Q: What does PET-OMAD-S (machine-learned potential) give for a neutral Si antisite on the Sn site (site 2 of 2) in GeSi<sub>2</sub>C<sub>2</sub>Sn in P3m1 (36-atom cell, μ<sub>i</sub> = μ<sub>i</sub>(pure element))?
A: The E<sub>form</sub> is -1.6 eV.

Q: What does PET-OMat-S (machine-learned potential) give for a neutral vacancy on the P sublattice (site 1 of 2) in ordered InP<sub>0.6</sub>As<sub>0.4</sub> in Cm (30-atom cell, μ<sub>i</sub> = μ<sub>i</sub>(pure element))?
A: The E<sub>form</sub> is 2.1 eV.